Computed values

monoclinic Ga6PAs5 (Pm), Sn substituting for Ga (Sn_Ga) (site 3 of 6), 1/12 substitution
functional: r2SCAN
computed widest band gap in the vicinity of the Fermi level: 0.689 eV
computed energy gap between occupied and unoccupied states: 0.000 eV

K2TeI2Br2 (Fmmm)
functional: SCAN
remark: doubtful: it includes the strain energy of another functional's geometry
ΔEf: -1.27 eV per atom

triclinic Y2Ag2S2TeSe (P1)
functional: MS0
average volume per atom: 24.5 Å³/atom

w-BN (P63mc)
functional: evGW0@r2SCAN
computed widest band gap in the vicinity of the Fermi level: 6.767 eV
computed energy gap between occupied and unoccupied states: 6.767 eV
expt.: BN (h-BN, P63/mmc): band gap = 6.1 eV

HfZrTi2As2 (Cmcm)
functional: r2SCAN
electronic density of states near the Fermi level (within about 0.4 eV): 0.535 states/eV per atom
G_VRH: 77.19 GPa
E_VRH: 197.3 GPa
Poisson's ratio (Voigt–Reuss–Hill average): 0.278
aggregate compressional wave velocity VP: 5.545 km s⁻¹
transverse elastic wave velocity in the polycrystal: 3.075 km s⁻¹

triclinic Zn2HgS3 (P1)
functional: HSE06+D3(BJ)
computed energy gap: 1.68 eV

cubic Ca6HfSe2S6 (Fm-3m)
functional: PET-OMAD-S (machine-learned potential)
ΔEf: -2.04 eV per atom

Sc4Zr2Al2SiC (I4/mmm)
functional: PBEsol
ΔEf: -0.36 eV per atom

trigonal Hf9Zr13Ta2N24 (P31m), middle pair
functional: r2SCAN+SOC
remark: doubtful: it includes the strain energy of another functional's geometry
pair association energy (negative favors association): -0.038 eV

tetragonal La2Ir3PdAl4 (P-4m2), Pt substituting for Pd (Pt_Pd), 1/4 substitution
functional: r2SCAN
substitution energy: -0.66 eV

monoclinic Ge4SeTe3 (Pm), neutral Te vacancy (V_Te) (site 2 of 2), 32-atom simulation cell, with respect to the elemental phases
functional: PBEsol
defect formation energy: 2.07 eV

tetragonal MgIr4Zn2Ga (P4/mmm), neutral antisite Ga on the Zn sublattice (Ga_Zn) (site 2 of 2), 32-atom host supercell
functional: r2SCAN+SOC
electronic density of states near the Fermi level (within about 0.4 eV): 0.489 states/eV per atom

Ca2Pt2Ge (Fdd2), neutral Pt vacancy, 30-atom cell, from the pure elements
functional: PBEsol
defect formation energy: 2.05 eV

tetragonal Y4ZnAl3(110) surface (P4/mmm), 10.0 Å thick layer
functional: HSE06
remark: doubtful: it includes the strain energy of another functional's geometry
E_surf: 1.14 J/m2

tetragonal Sr2CoOsO6(100) surface, 5.5 Å thick layer
functional: r2SCAN
electron affinity χ: 3.81 eV

orthorhombic Pd2PtGe2 (Cmc21)
functional: vdW-DF-cx
computed energy gap: 0.00 eV

tetragonal HfTiNbPd (P4mm)
functional: PBEsol
lowest Γ-point phonon frequency excluding acoustic modes (imaginary reported as negative): 115.8 cm-1

tetragonal Ti2Co4GaAl (P4/mmm), Sn substituting for Al (Sn_Al), 1/4 substitution
functional: PBEsol+DMFT
max. long-lived d moment (PM state): 0.439 Bohr magnetons
highest instantaneous on-site magnetic moment of the d electrons: 1.582 Bohr magnetons

BaSr2MgSi2O8 (P-3m1), Ga substituting for Si, 1 in 6
functional: HSE06
computed widest band gap in the vicinity of the Fermi level: 5.633 eV
computed energy gap between occupied and unoccupied states: 0.581 eV
net μ_spin per cell: 1 Bohr magnetons
largest atomic spin magnetic moment: 0.602 Bohr magnetons

rhombohedral Te2As2S (R-3m), sheet, thickness 1 layer
functional: MS-PBEl
electron band mass: 0.09 mₑ

UO2F2 (R-3m), sheet, 3 layers
functional: HISS
computed minimum direct band gap: 6.444 eV
hole conductivity effective mass (directional harmonic mean): 5.496 mₑ

orthorhombic RbAuS2(100) surface (Cmcm), 14.2 Å thick layer
functional: PBEsol
E_surf: 0.17 J/m2

orthorhombic Cd2Zn3S4Se (Imm2)
functional: PBEsol
computed minimum direct band gap: 1.203 eV

Rh2AgSn2, (100) film, film thickness ~11 Å, plane indexed on the ordered lattice
functional: LDA
WF: 4.61 eV